DFT results

Q: What does PBEsol give for sulfur-site antimony in Pb2SSe in P4/nmm, tetragonal (1 out of 8) (remark: doubtful)?
A: The total spin magnetic moment of the cell is 0.246 Bohr magnetons and the largest atomic spin magnetic moment is 0.050 Bohr magnetons.

Task: estimate the WC result for Si substituting for B in MgB2SnO6 in R-3 (25% Si) (remark: doubtful).
Answer: total spin magnetic moment of the cell 0.433 Bohr magnetons and largest atomic spin magnetic moment 0.068 Bohr magnetons

Q: What does PBE give for cobalt-site nickel in B2 CoFe (1 out of 16)?
A: The total spin magnetic moment of the cell is 71.49 Bohr magnetons and the largest atomic spin magnetic moment is 2.787 Bohr magnetons.

Task: estimate the PBE result for F substituting for O (site 2 of 3) in Ta2O5 in Pmmn (5% F) (remark: doubtful).
Answer: total spin magnetic moment of the cell 0.203 Bohr magnetons and largest atomic spin magnetic moment 0.030 Bohr magnetons

Task: estimate the PW91 result for a neutral Sb vacancy in Li2TaSbO6 in R3 (40-atom cell).
Answer: total spin magnetic moment of the cell 5 Bohr magnetons and largest atomic spin magnetic moment 0.925 Bohr magnetons

Task: estimate the PBEsol result for nickel-site bismuth in cubic perovskite potassium nickel trifluoride (1 out of 6) (remark: doubtful: the moment doesn't fit the electron count, so bands are partly filled on this k-mesh).
Answer: total spin magnetic moment of the cell 1.417 Bohr magnetons and largest atomic spin magnetic moment 1.484 Bohr magnetons

Task: estimate the PBEsol result for a neutral titanium vacancy in barium titanate in Pm, monoclinic (calculated in a cell of 30 atoms).
Answer: total spin magnetic moment of the cell 3.998 Bohr magnetons and largest atomic spin magnetic moment 0.377 Bohr magnetons

Q: What does PBEsol give for oxygen-site nitrogen (site 3 of 5) in Sc2GeSiO7 in Cm, monoclinic (x_N = 7.14%)?
A: The total spin magnetic moment of the cell is 1 Bohr magnetons and the largest atomic spin magnetic moment is 0.492 Bohr magnetons.

Q: What does LDA give for sulfur-site phosphorus (site 2 of 5) in MgCd2Zn2S5 in R3m, rhombohedral (1 out of 20) (remark: doubtful: the moment doesn't fit the electron count, so bands are partly filled on this k-mesh)?
A: The total spin magnetic moment of the cell is 0.781 Bohr magnetons and the largest atomic spin magnetic moment is 0.570 Bohr magnetons.

Q: What does vdW-DF2 give for neutral antisite sulfur on the gallium sublattice in a sheet of gallium(II) sulfide (calculated in a cell of 36 atoms)?
A: The total spin magnetic moment of the cell is 1 Bohr magnetons and the largest atomic spin magnetic moment is 0.483 Bohr magnetons.

Q: What does PBEsol give for a neutral arsenic vacancy (site 5 of 6) in InGa2Al3As6 in Pm, monoclinic (calculated in a cell of 24 atoms) (remark: doubtful)?
A: The total spin magnetic moment of the cell is 0.157 Bohr magnetons and the largest atomic spin magnetic moment is 0.012 Bohr magnetons.

Task: estimate the PBEsol result for phosphorus-site selenium in FePI in Pmn2_1, orthorhombic (1 out of 8) (remark: doubtful: the moment doesn't fit the electron count, so bands are partly filled on this k-mesh).
Answer: total spin magnetic moment of the cell 0.697 Bohr magnetons and largest atomic spin magnetic moment 0.169 Bohr magnetons

Task: estimate the r2SCAN result for the neutral lithium self-interstitial in Li5VP2O9 in I4/mcm, tetragonal (calculated in a cell of 34 atoms).
Answer: total spin magnetic moment of the cell 5 Bohr magnetons and largest atomic spin magnetic moment 2.255 Bohr magnetons

Task: estimate the optB86b-vdW result for calcium-site scandium in cotunnite-type calcium hydride in Pnma, orthorhombic (1 out of 8) (remark: doubtful).
Answer: total spin magnetic moment of the cell 0.245 Bohr magnetons and largest atomic spin magnetic moment 0.075 Bohr magnetons

Task: estimate the r2SCAN result for a neutral Si-on-Fe antisite in ε-FeSi in P213 (32-atom cell) (remark: doubtful: the moment doesn't fit the electron count, so bands are partly filled on this k-mesh).
Answer: total spin magnetic moment of the cell 10.39 Bohr magnetons and largest atomic spin magnetic moment 1.387 Bohr magnetons

Task: estimate the PBEsol result for Pb substituting for As in SrIn2As2 in P63/mmc (1 in 12) (remark: doubtful).
Answer: total spin magnetic moment of the cell 0.333 Bohr magnetons and largest atomic spin magnetic moment 0.040 Bohr magnetons

Q: What does PBEsol give for a neutral titanium vacancy (site 2 of 2) in a sheet of Ti2N2ClBr (calculated in a cell of 24 atoms) (remark: doubtful: the moment doesn't fit the electron count, so bands are partly filled on this k-mesh)?
A: The total spin magnetic moment of the cell is 3.499 Bohr magnetons and the largest atomic spin magnetic moment is 0.616 Bohr magnetons.

Task: estimate the PBE result for a neutral copper interstitial defect in GeSi2N4 in P2_1/m, monoclinic (calculated in a cell of 28 atoms) (remark: doubtful: the moment doesn't fit the electron count, so bands are partly filled on this k-mesh).
Answer: total spin magnetic moment of the cell 0.541 Bohr magnetons and largest atomic spin magnetic moment 0.148 Bohr magnetons

Q: What does PBEsol+U give for titanium-site indium in titanium dioxide in I4_1/amd, tetragonal (biaxial ε∥ = +2.4% on (001), doping level 1/8)?
A: The total spin magnetic moment of the cell is 1 Bohr magnetons and the largest atomic spin magnetic moment is 0.083 Bohr magnetons.

Task: estimate the mBJ result for oxygen-site nitrogen (site 2 of 3) in thortveitite-type indium disilicate (x_N = 14.3%).
Answer: total spin magnetic moment of the cell 1 Bohr magnetons and largest atomic spin magnetic moment 0.602 Bohr magnetons

Q: What does LDA give for neutral antisite manganese on the tellurium sublattice in MnBi2Se2Te2 in R-3m, rhombohedral (calculated in a cell of 28 atoms)?
A: The total spin magnetic moment of the cell is 23 Bohr magnetons and the largest atomic spin magnetic moment is 4.653 Bohr magnetons.

Task: estimate the PBE result for N substituting for O in stishovite (SiO2) in P42/mnm (under +1% of biaxial strain in the (001) plane, 1 in 16).
Answer: total spin magnetic moment of the cell 1 Bohr magnetons

Task: estimate the HSE06 result for a neutral Al vacancy (site 4 of 4) in InAl4Sb5 in P1 (30-atom cell) (remark: doubtful).
Answer: total spin magnetic moment of the cell 0.500 Bohr magnetons and largest atomic spin magnetic moment 0.058 Bohr magnetons

Q: What does LDA give for molybdenum-site vanadium (site 2 of 2) in W2Mo2SSe7 in Cm, monoclinic (x_V = 12.5%) (remark: doubtful)?
A: The total spin magnetic moment of the cell is 0.001 Bohr magnetons and the largest atomic spin magnetic moment is 0.000 Bohr magnetons.

Q: What does LDA give for the neutral nitrogen self-interstitial in Ga2NAs in P-4m2, tetragonal (calculated in a cell of 32 atoms) (remark: doubtful: the moment doesn't fit the electron count, so bands are partly filled on this k-mesh)?
A: The total spin magnetic moment of the cell is 0.827 Bohr magnetons and the largest atomic spin magnetic moment is 0.110 Bohr magnetons.

Task: estimate the PBEsol result for a neutral nitrogen vacancy (next to 3 Si) in GeSi5N8 in I-4, tetragonal (calculated in a cell of 28 atoms) (remark: doubtful).
Answer: total spin magnetic moment of the cell 0.485 Bohr magnetons and largest atomic spin magnetic moment 0.077 Bohr magnetons

Q: What does rev-vdW-DF2 give for sulfur-site nitrogen (site 2 of 2) in molybdenum sulfide selenide in P-3m1, trigonal (1 out of 12) (remark: doubtful)?
A: The total spin magnetic moment of the cell is 0.166 Bohr magnetons and the largest atomic spin magnetic moment is 0.031 Bohr magnetons.

Q: What does HSE06 give for a neutral cadmium vacancy in zinc-blende cadmium telluride (calculated in a cell of 32 atoms) (remark: doubtful)?
A: The total spin magnetic moment of the cell is 2 Bohr magnetons.

Task: estimate the r2SCAN+D4 result for O substituting for Cl (site 3 of 3) in Cs5RbCl6 in P-3m1 (1 in 18).
Answer: total spin magnetic moment of the cell 1 Bohr magnetons and largest atomic spin magnetic moment 0.963 Bohr magnetons

Q: What does PBE give for tin-site antimony in a sheet of TiSn2S6 (1 out of 6) (remark: doubtful)?
A: The total spin magnetic moment of the cell is 0.500 Bohr magnetons and the largest atomic spin magnetic moment is 0.057 Bohr magnetons.

Q: What does PBE+D3(BJ) give for neutral antisite gallium on the selenium sublattice (site 4 of 4) in Ga2SeS in P3m1, trigonal (calculated in a cell of 48 atoms) (remark: doubtful)?
A: The total spin magnetic moment of the cell is 0.122 Bohr magnetons and the largest atomic spin magnetic moment is 0.014 Bohr magnetons.

Q: What does PBEsol give for sodium-site magnesium in sodium tetraiodoaluminate in Pnma, orthorhombic (1 out of 4)?
A: The total spin magnetic moment of the cell is 1 Bohr magnetons and the largest atomic spin magnetic moment is 0.179 Bohr magnetons.